Calculated properties

crystal; symmetry; case; functional; remark; result
MoPt2; I4/mmm, no. 139; -; r²SCAN; -; ρ × λ parallel to the c axis 31.54 10⁻¹⁶ Ω m²
Ba2TaO4; I4/mmm; at 4 GPa; OFR2; -; volume 15.3 A^3/atom
Cs2LiInI4; P2/m, no. 10; -; r²SCAN; -; enthalpy of formation -1.42 eV atom⁻¹
Ca2SbBr; P4/mmm, no. 123; -; AM05; -; minimum optical phonon frequency ω_min at the Γ point (imaginary modes negative) 54.94 cm⁻¹
SrBaBr2; R-3m, no. 166; -; HSE; -; minimum optical phonon frequency ω_min at the Γ point (imaginary modes negative) 28.47 cm⁻¹
Cu2ZrTe3; C2/m, no. 12; at 2 GPa; HSEsol; doubtful; calculated band gap Eg 0.21 eV
CuAu2Zn; P4/mmm, no. 123; -; rMS-RPBEl; doubtful; average Fermi velocity 9.464 10⁵ m/s
ZrNb2ReS8; P3m1; -0.8% biaxial strain in the (0001) plane; HSE06+D3(BJ); -; magnetization M 0.13 μB per atom
Ag2ZnGeS2Se2; Fmm2, no. 42; -; B1WC; -; volume 22.4 A^3/atom
Pb7S5Se2; R3m, no. 160; -; r²SCAN; -; enthalpy of formation -0.56 eV atom⁻¹
Sb4AlNAs4; I-4, no. 82; -; r²SCAN; -; "lattice constant a 8.281 Å; c 7.274 Å; density 5.511 g/cm^3; ⟨dNN⟩ 2.349 Å; min. As–1NN distance 2.453 Å; distance from As to its farthest first-shell neighbor 2.685 Å"
Sc2HfO; Cmmm, no. 65; -; BEEF-vdW; -; "density of states within about 0.2 eV of the Fermi energy 0.862 states/eV per atom; average Fermi velocity 2.979 10⁵ m/s"